Computed values

We ran rev-vdW-DF2 on ZnF adsorbed on Ru(0001) (remark: this method missed its lab check) and found that its formation energy relative to Zn(s), HF(g) and H2(g) is -1.04 eV.

When the band of the Ge-O stretch of OH bonded to Ge (one mode per cell) at the reacting site after the step O-H* + Hf(NEtMe)4 → O-Hf(NEtMe)3* + HNEtMe on (2×1)-reconstructed Ge(100) surface with each dimer capped by one OH and one H and all OH on the same side of the row (1.3 nm² cell) is calculated with GGA-PBEsol (remark: not checked against measurements; the product may have lower forms), the integrated IR absorption intensity per cell, polarised along the surface normal is 11 km/mol.

We ran r2SCAN+rVV10 on the band of the rock of CH3 bonded to Si (2 modes per cell) at the reacting site after the step O-H* + SiMe2(NMe2)2 → O-SiMe(NMe2)2* + CH4 on a-SiO2 (4.1 OH/nm²) (1.5 nm² cell) (remark: not checked against measurements; one small patch, and a learned potential made the glass; the product may have lower forms) and found that its integrated IR absorption intensity per cell, polarised along the surface normal is 7.0 km/mol.

We ran r2SCAN meta-GGA on Ca-doped, O-deficient tetragonal Hf0.5Zr0.5O2 (P42/nmc) with Ca on 3.12% of cation sites and compensating vacancies on 1.56% of O sites (clamped to the polar phase's (111) plane at +2% biaxial strain, in its own lowest orientation, one quasi-random Zr16Hf15CaO63 cell) (remark: the same calculation in r2SCAN+rVV10 missed its lab check; the tetragonal cell is distorted, and is tetragonal only on average) and found that its ΔE vs. polar Pca21 film is 15.4 meV per formula unit.

We ran r2SCAN meta-GGA on a Zn atom (bonded to 3 O; to 4 O without the defect; 2.39 Å from the defect) at an O vacancy holding one H (charge +1; as H on metal; the missing O was bonded to 1 In, 1 Ga and 2 Zn; nearest metals Ga at 1.9 Å, Zn at 2.4 Å, Zn at 2.5 Å, In at 2.8 Å and Ga at 3.3 Å) in a-InGaZnO4 obtained at a quenching rate of 270 K ps⁻¹ (remark: such values missed their lab check; a learned potential made the glass) and found that its ⁶⁷Zn NMR quadrupolar coupling parameter C_Q is 47.9 MHz and its EFG tensor asymmetry is 0.66.

We ran PBEsol ΔSCF on r2SCAN+rVV10 geometries on an N atom (in C9H24HfN3; bonded to 2 C and Hf) of the adsorbed product of the step O-H* + Hf(NEtMe)4 → O-Hf(NEtMe)3* + HNEtMe on hydroxylated monoclinic ZrO2(-111), with 4.5 bridging OH per nm² (coverage 0.75 per nm²) (remark: not checked against measurements; the product may have lower forms) and found that its N 1s core-level shift relative to N bonded to 2 C and one Hf in gas-phase Hf(NEtMe)4 is -0.67 eV.

When Zr_Si at the (111) intrinsic stacking fault in carborundum (space group F-43m) (charge 0, relative to its site in the bulk) is calculated with PBEsol on rescaled r2SCAN geometries (VASP) (remark: not checked against measurements), the E_site at d = 0.3 Å from the fault center (cation-face side, hexagonal layer) is -0.164 eV, the site energy at 2.2 Å from the fault center toward the anion face (hexagonal stacking) is 0.018 eV and the segregation energy in a cubic-stacked layer 2.8 Å from the fault centre towards the cation face is -0.182 eV.

When surface-bound (CH3)3CN on the Si-terminated (112) plane of tetragonal-phase MoSi2 (1.65 nm² cell) is calculated with RPBE//rev-vdW-DF2 (remark: not checked against measurements), the average formation energy ΔE_form per adsorbed species at 0.6 adsorbates/nm², with gaseous CH4, NH3 and H2 as references is 3.60 eV, the average formation energy ΔE_form per adsorbed species at 1.2 adsorbates/nm², with gaseous CH4, NH3 and H2 as references is 3.64 eV, the average formation energy ΔE_form per adsorbed species at 1.8 adsorbates/nm², with gaseous CH4, NH3 and H2 as references is 3.74 eV, the average formation energy ΔE_form per adsorbed species at 2.4 adsorbates/nm², with gaseous CH4, NH3 and H2 as references is 3.80 eV, the average formation energy ΔE_form per adsorbed species at 3.0 adsorbates/nm², with gaseous CH4, NH3 and H2 as references is 4.20 eV and the average formation energy ΔE_form per adsorbed species at 3.6 adsorbates/nm², with gaseous CH4, NH3 and H2 as references is 4.53 eV.